Computed values

m-hafnium oxide, Ti_{Hf}–Sn_{Hf} pair, charge +1, spin 1/2, about C1 symmetry, nucleus: Hf with 7 O at 2.03 to 2.23 Å, 2.23 Å from the atom with the most spin | PBEsol on HSE06 geometries (remark: hardly checked against measurements for such a metal; the isotropic part lacks core polarization) | isotropic hyperfine coupling constant of ¹⁷⁷Hf -10.2 MHz | dipolar ¹⁷⁷Hf hyperfine coupling constant T (A∥ = a_iso + 2T) -0.29 MHz
HZO in #7, Ga_{Hf}–F_{O} pair, polar orthorhombic phase, Hf and Zr in alternate (001) planes, charge -1, spin 1/2, on the O site with 2 Hf and 1 Zr at a mean 2.11 Å, about C1 symmetry, nucleus: Hf with 7 O at 2.04 to 2.26 Å, 3.5 Å from the atom with the most spin | DD-PBE0 on HSE06 geometries (remark: this charge is never the stable one; the isotropic part lacks core polarization) | isotropic hyperfine coupling constant of ¹⁷⁷Hf 6.14 MHz | dipolar ¹⁷⁷Hf hyperfine coupling constant T (A∥ = a_iso + 2T) 0.59 MHz
zircon-type hafnium silicate, V_{O}–B_{Si} pair, charge +2, spin 1/2, about Cs symmetry, nucleus: Hf with 8 O at 2.10 to 2.26 Å, 4.15 Å from the atom with the most spin, mean of 2 alike | DD-PBE0 on HSE06 geometries (remark: the isotropic part lacks core polarization) | isotropic hyperfine coupling constant of ¹⁷⁷Hf -1.70 MHz | dipolar ¹⁷⁷Hf hyperfine coupling constant T (A∥ = a_iso + 2T) -0.07 MHz